Calculated properties

[DFT (r2SCAN)] amorphous InGaZnO4 (cooled at 270 K/ps), O atom (bonded to 2 In and 1 Zn; to 2 In and 2 Zn without the defect; 3.79 Å from the defect) at an O vacancy (charge 0; the missing O was bonded to 1 In, 1 Ga and 2 Zn; nearest metals Zn at 1.7 Å, Zn at 1.7 Å, Ga at 1.7 Å, In at 2.4 Å and In at 3.4 Å) (remark: not checked against measurements; a learned potential made the glass; includes a lasting rearrangement of the glass; with the core hole its sign may differ): O 1s binding energy shift in the initial-state approximation, relative to the O mean in the pristine film = -0.83 eV, defect-induced initial-state shift in the O 1s binding energy of the same atom = -0.37 eV
[DFT (r2SCAN)] amorphous indium gallium oxide with an atomic In:Ga ratio of 1:1, O atom (bonded to 1 In and 2 Ga; 2.98 Å from the defect) at an O vacancy (charge +2; the missing O was bonded to 1 In and 3 Ga; nearest metals In at 2.0 Å, Ga at 2.3 Å, Ga at 2.5 Å, Ga at 2.6 Å and Ga at 2.9 Å) (remark: not checked against measurements; a learned potential made the glass; without the cell's charged background, about 0.2 eV higher per unit of positive charge; with the core hole its sign may differ): O 1s binding energy shift in the initial-state approximation, relative to the O mean in the pristine film = 0.66 eV, defect-induced initial-state shift in the O 1s binding energy of the same atom = 0.35 eV
[DFT (r2SCAN)] a-InGaZnO (In:Ga:Zn = 3:2:1), O atom (bonded to 2 In and 1 Ga; 2.77 Å from the defect) at interstitial H (charge -1; as H on metal; nearest metals Zn at 1.8 Å, In at 1.9 Å, Ga at 2.9 Å, Zn at 3.1 Å and In at 3.1 Å) (remark: not checked against measurements; a learned potential made the glass; usually not the lowest form at this charge; without the cell's charged background, about 0.2 eV higher per unit of positive charge; with the core hole its sign may differ): O 1s binding energy shift in the initial-state approximation, relative to the O mean in the pristine film = 0.28 eV, defect-induced initial-state shift in the O 1s binding energy of the same atom = -0.25 eV
[DFT (r2SCAN)] amorphous In-Ga-Zn oxide (In:Ga:Zn = 3:1:2), O atom (bonded to 1 Ga and 3 Zn; 3.64 Å from the defect) at an O vacancy (charge 0; the missing O was bonded to 2 In and 1 Ga; nearest metals Ga at 1.5 Å, In at 1.8 Å, In at 2.5 Å, Ga at 3.4 Å and Zn at 3.5 Å) (remark: not checked against measurements; a learned potential made the glass; with the core hole its sign may differ): O 1s binding energy shift in the initial-state approximation, relative to the O mean in the pristine film = 0.40 eV, defect-induced initial-state shift in the O 1s binding energy of the same atom = -0.13 eV
[DFT (r2SCAN)] amorphous indium gallium oxide with an atomic In:Ga ratio of 3:1, O atom (of a hydroxyl; neighbours Ga at 1.92 Å (which has 5 O), In at 2.14 Å (6 O), In at 2.25 Å (6 O); H at 1.021 Å; 1.02 Å from the defect) at interstitial H (charge +1; as a hydroxyl; nearest metals Ga at 2.4 Å, In at 2.5 Å, Ga at 2.5 Å, In at 2.5 Å and In at 2.6 Å) (remark: not checked against measurements; a learned potential made the glass; the structure isn't a minimum in HSE06; without the cell's charged background, about 0.2 eV higher per unit of positive charge; with the core hole its sign may differ): O 1s binding energy shift in the initial-state approximation, relative to the O mean in the pristine film = 0.67 eV, defect-induced initial-state shift in the O 1s binding energy of the same atom = 1.66 eV
[DFT (r2SCAN)] a-InGaZnO (In:Ga:Zn = 2:1:2), O atom (bonded to 2 In and 2 Zn; 3.04 Å from the defect) at an O vacancy (charge +2; the missing O was bonded to 2 In and 1 Zn; nearest metals In at 2.3 Å, In at 2.4 Å, Zn at 2.8 Å, In at 2.8 Å and In at 3.1 Å) (remark: not checked against measurements; a learned potential made the glass; without the cell's charged background, about 0.2 eV higher per unit of positive charge; with the core hole its sign may differ): O 1s binding energy shift in the initial-state approximation, relative to the O mean in the pristine film = 0.10 eV, defect-induced initial-state shift in the O 1s binding energy of the same atom = -0.05 eV
[DFT (r2SCAN)] amorphous In-Ga-Zn oxide (In:Ga:Zn = 10:1:1), O atom (bonded to 4 In; 2.94 Å from the defect) at an O vacancy (charge 0; the missing O was bonded to 4 In; nearest metals In at 1.9 Å, In at 2.1 Å, In at 2.3 Å, In at 2.3 Å and In at 3.4 Å) (remark: not checked against measurements; a learned potential made the glass; with the core hole its sign may differ): O 1s binding energy shift in the initial-state approximation, relative to the O mean in the pristine film = 0.23 eV, defect-induced initial-state shift in the O 1s binding energy of the same atom = -0.05 eV
[DFT (r2SCAN)] amorphous indium zinc oxide with an atomic In:Zn ratio of 1:3, O atom (bonded to 2 In and 2 Zn; 2.72 Å from the defect) at interstitial H (charge -1; as H on metal; nearest metals Zn at 1.7 Å, Zn at 1.7 Å, In at 2.6 Å, Zn at 2.8 Å and Zn at 3.0 Å) (remark: not checked against measurements; a learned potential made the glass; usually not the lowest form at this charge; includes a lasting rearrangement of the glass; without the cell's charged background, about 0.2 eV higher per unit of positive charge; with the core hole its sign may differ): O 1s binding energy shift in the initial-state approximation, relative to the O mean in the pristine film = -0.06 eV, defect-induced initial-state shift in the O 1s binding energy of the same atom = -0.09 eV